First-principles data

When the dissociation of CHBrI<sub>2</sub> into CHI<sub>2</sub> and Br in the gas phase is calculated with PBE0-D3(BJ)//ωB97X-D3(BJ) (remark: not checked against measurements), the D_0 is 2.44 eV.
We ran transition-state theory on HSE06-D3(BJ)//r²SCAN+rVV10 with a CCSD(T) cluster correction on the etch step (*O)SiF3 + NH3(g) → *OH + SiF3(NH2)(g) (NH3 breaking the last Si-O back bond; once the site has reacted with 2 HF) on α-cristobalite SiO<sub>2</sub>(101) at a single-silanol coverage of 4.9 groups/nm² (in-plane cell area of 1.63 nm²) (remark: r2SCAN+rVV10 missed its lab check on barriers; a higher saddle may lie on the way; a lower path may exist) and found that its base-10 logarithm of the reaction rate in s⁻¹ per unoccupied site, starting from the gaseous reactant at 1 Torr and 25 °C is -13.9, its base-10 logarithm of the reaction rate in s⁻¹ per unoccupied site, starting from the gaseous reactant at 1 Torr and 250 °C is -7.3, its base-10 logarithm of the reaction rate in s⁻¹ per unoccupied site, starting from the gaseous reactant at 1 Torr and 600 °C is -3.7, its common logarithm of the rate coefficient in s⁻¹ for crossing the barrier from the adsorbed state at 25 °C is -13.4, its common logarithm of the rate coefficient in s⁻¹ for crossing the barrier from the adsorbed state at 250 °C is -1.9 and its common logarithm of the rate coefficient in s⁻¹ for crossing the barrier from the adsorbed state at 600 °C is 4.2.
We ran one-shot HSE06 on r²SCAN+rVV10 orbitals and geometries on free-standing GeO<sub>2</sub> in the rutile structure (P42/mnm, (110) slab, thickness = 4 cation layers) (1 adsorbed NH<sub>3</sub> per face in a 2×1 cell (36 Å²)) (remark: not checked against measurements; sensitive to the arrangement of H; the k-mesh can miss a band edge) and found that its ionization energy averaged over both surfaces is 6.71 eV, its E<sub>ea</sub> averaged over the two sides is 2.94 eV and its computed bandgap energy (counting any surface states) is 3.77 eV.
When the gas-phase reaction BMe2(iPr) → BHMe2 + propene is calculated with CCSD(T)//PBE0-D3(BJ) (remark: not checked against measurements), the ΔH<sub>rxn</sub> at 298 K is 118.5 kJ/mol.
We ran r²SCAN+rVV10 on wurtzite ZnO alloyed with Mg at 50% of the cation sites (film orientation (0001), 0% biaxial strain, Zn<sub>24</sub>Mg<sub>24</sub>O<sub>48</sub> simulation cell, one quasi-random structure) (remark: not checked against measurements) and found that its kt2 (electromechanical coupling) is 16.0 %.
When an O atom (bonded to 1 In, 2 Ga and 1 Zn at 1.87 to 2.36 Å) in low-density non-crystalline InGaZnO<sub>4</sub> (mass density 5.53 g/cm³) (defect-free, melt-quenched sample 8) is calculated with r2SCAN meta-GGA (remark: such values missed their lab check; a learned potential made the glass), the ¹⁷O QCC (C_Q) is -1.20 MHz and the η (EFG) is 0.36.
When the aqueous oxidation of the Si-C bond of Si(OH)3-CH3 (a cluster model of a low-k organosilicate) by HO2⁻ (3 further explicit waters, etchant at 1 mol/L, multistep oxidation) is calculated with B3LYP-D4/C-PCM (remark: this method missed its lab check), the Gibbs free energy increase at 25 °C between the two points that define the ωB97M-V barrier is 120.6 kJ/mol.
When F<sub>Si</sub> in diamond cubic Si is calculated with r²SCAN with HSE06 band edges, the most positive thermodynamically stable charge state is 1 e and the minimum stable charge state is -1 e.
When Si-Si bond cleavage in SiH(OH)<sub>2</sub>-SiH<sub>3</sub> (a cluster model of silicon) by F⁻ in aqueous solution (3 additional explicit water molecules, 1 M etchant, associative mechanism) is calculated with ωB97M-V/SMD//B3LYP-D4 (remark: this method missed its lab check; the change with temperature is unreliable), the Gibbs free energy barrier at 80 °C (largest rise from the reactants or any preceding minimum) is 51.1 kJ/mol and the log10 of the per-bond transition state theory rate in s⁻¹ at 80 °C in 1 M etchant is 5.3.
We ran r²SCAN+rVV10 on Pca2₁ HfO<sub>2</sub> with Y on 3.12% and Ta on 3.12% of the cation sites (σ = 0, Hf<sub>30</sub>YTaO<sub>64</sub> SQS (one configuration), homogeneous P reversal through P4_2/nmc) (remark: not checked against measurements) and found that its transition-state energy for polarization switching, relative to the initial polar state is 78.2 meV per formula unit, its energy of the polarization-reversed state with respect to the starting state, for a fixed dopant arrangement is -1.7 meV per formula unit and its switched charge density along c divided by two (P<sub>s</sub>) is 53.8 μC/cm².
When the gas-phase dissociative ionization e⁻ + VCl3(NCO) → VCl2(NCO)⁺ + Cl + 2 e⁻ is calculated with r²SCAN-D4//ωB97X-D3(BJ) (remark: not checked against measurements), the thermochemical threshold at 0 K is 12.08 eV.
When Ga on Hf's site in HfZrO4 (Pc) (net spin 0 μB at charge -1 and 1 μB at charge -2) is calculated with HSE06 hybrid DFT (remark: one charge is never the lowest (negative U); from an extrapolated curve; such barriers missed their lab check, and real ones can be far lower), the classical electron capture barrier at charge -1 from the configuration coordinate diagram is 0.25 eV and the electron capture barrier from Marcus theory (initial charge state -1) is 0.24 eV.
When the reaction CH3* + H* → CH2* + H2(g) (elimination from an adsorbed fragment; the group's H leaves with the other site's H, and its C atom bonds to that site) at two neighbouring atoms of a step's edge (Si-CH3 and Si-H) on 4H-polytype SiC, (000-1) surface with bilayer steps, remaining dangling bonds terminated by H (surface supercell of 2.62 nm²) is calculated with transition-state theory on r²SCAN+rVV10 (remark: not checked against measurements), the base-10 logarithm of the barrier-crossing rate constant in s⁻¹ at 1100 °C is -0.2, the base-10 logarithm of the barrier-crossing rate constant in s⁻¹ at 1350 °C is 2.0 and the base-10 logarithm of the barrier-crossing rate constant in s⁻¹ at 1600 °C is 3.6.
We ran PBE0-D3(BJ) on r²SCAN+rVV10 geometries on one H2O molecule in SiBCN (amorphous, 8 at% H, model formula Si<sub>28</sub>B<sub>24</sub>N<sub>54</sub>C<sub>8</sub>H<sub>10</sub>) (at the minimum-energy site of one simulation cell, centre 2.28 Å from the closest atom of the guest-free glass, closest contact O···Si = 2.20 Å) (remark: not checked against measurements; the glass is a bond-switching model; for the intact gas, which may also react with the glass) and found that its solution energy (relative to the free gas, negative if bound) is -0.83 eV.
When gaseous Hf(MeCp)(NMe2)⁻ (doublet, anion of: (dimethylamido)(methylcyclopentadienyl)hafnium) is calculated with PBE0-D3(BJ)//ωB97X-D3(BJ), the quartet–doublet electronic energy gap (E<sub>Q</sub> − E<sub>D</sub>) is 0.30 eV.
We ran RPBE//r²SCAN+rVV10 on the reaction Mg* + Htfac(g) → Mg(tfac)* + H* (on O) (tfac = trifluoroacetylacetonate) at a top Mg atom (originally bonded to 5 O) on pristine MgO(100) surface (cell area 1.41 nm²) (remark: not checked against measurements) and found that its ligand-uptake reaction energy is -0.05 eV.
We ran transition-state theory on r²SCAN+rVV10 on the etch step CH2F2(g) → CH2F (on 1 O) + F (on 1 Zr) (CH2F2 breaking its C-F bond) on monoclinic ZrO<sub>2</sub> (-111) surface without adsorbates (in-plane cell area of 1.33 nm²) (remark: not checked against measurements) and found that its base-10 logarithm of the reaction rate in s⁻¹ per unoccupied site, starting from the gaseous reactant at 1 Torr and 250 °C is -4.5, its base-10 logarithm of the reaction rate in s⁻¹ per unoccupied site, starting from the gaseous reactant at 1 Torr and 600 °C is -1.9, its common logarithm of the rate coefficient in s⁻¹ for crossing the barrier from the adsorbed state at 25 °C is -10.3, its common logarithm of the rate coefficient in s⁻¹ for crossing the barrier from the adsorbed state at 250 °C is -0.3 and its common logarithm of the rate coefficient in s⁻¹ for crossing the barrier from the adsorbed state at 600 °C is 5.0.
When a nearest-neighbor C<sub>Al</sub>–H<sub>i</sub> pair in sapphire (Al<sub>2</sub>O<sub>3</sub>) (charge +1, spin 1/2, about C1 symmetry, nucleus: Al with 6 O at 1.76 to 2.17 Å, 3.14 Å from the atom with the most spin) is calculated with r²SCAN on HSE06 geometries (remark: this charge is never the stable one), the ²⁷Al quadrupolar coupling constant is 7.69 MHz and the site spin magnetisation (Voronoi-cell integration) is 0.007 electrons.
We ran r²SCAN+rVV10 on the reaction Si-N + HF → Si-F + H-N of one molecule with one Si-N bond in amorphous Si4O5N2 (at one 1.62 Å bond picked for a low transition state, with the attacked Si bonded to 3 N and 1 O, and the leaving N to 2 Si at an angle of 142° to the bond, in the product) (remark: a learned potential made the glass; the attacked bond doesn't fully break) and found that its q<sub>Bader</sub>(attacked Si) is 3.18 e, its q<sub>Bader</sub>(leaving N) is -1.97 e, its AIM charge on the fluorine atom from the reactant molecule is -0.88 e and its Bader charge q(H) of the transferred atom is 0.44 e.
When off-center Co_Sc in cubic Al<sub>3</sub>Sc (#221) is calculated with RPBE (remark: it's magnetic in only some functionals), the μ_Co of the defect atom (local, > 0 if aligned with the cell moment) is 0.00 μB.
When SiH3(NMe2) adsorbed on Ru(0001), with a quarter layer of O in hcp hollows (2×2) (coverage 0.99 per nm², intact) is calculated with r²SCAN+rVV10 (remark: at best metastable, as a reacted form is lower in r2SCAN+rVV10), the substrate deformation energy E<sub>def</sub>,sub is 0.14 eV, the ΔE<sub>def</sub> of the adsorbate is 0.28 eV, the adsorbate-slab interaction energy, excluding deformation energies is -1.72 eV and the nonlocal correlation contribution to the adsorption energy (dispersion) is -0.59 eV.
We ran HSE06 hybrid DFT on a nearest-neighbor V<sub>Ga</sub>–H<sub>i</sub> pair in wurtzite GaN (#186) (charge +1, spin 3/2, about Cs symmetry, nucleus: N with 3 Ga at 1.94 to 1.95 Å, with the most spin, mean of 3 alike) (remark: a state with opposed spins is lower; the ground state is unsure) and found that its atomic p spin population ρ<sub>p</sub> (PAW sphere) is 0.543 electrons.
We ran B2GP-PLYP-D3(BJ)//ωB97X-D3(BJ) on the electron-impact fragmentation of In(OH)<sub>3</sub> gas into the positive ion In(OH)<sub>2</sub>⁺ and the negative ion OH⁻ (remark: not checked against measurements) and found that its thermochemical threshold at 0 K is 9.46 eV.
We ran r2SCAN meta-GGA on an O atom (bonded to 1 In, 1 Ga and 2 Zn at 1.84 to 2.19 Å) in non-crystalline In–Ga–Zn oxide with [In]:[Ga]:[Zn] = 1:3:6 (defect-free, melt-quenched sample 1) (remark: such values missed their lab check; a learned potential made the glass; the sign means little, as η is near 1) and found that its ¹⁷O QCC (C_Q) is -3.76 MHz and its η (EFG) is 0.98.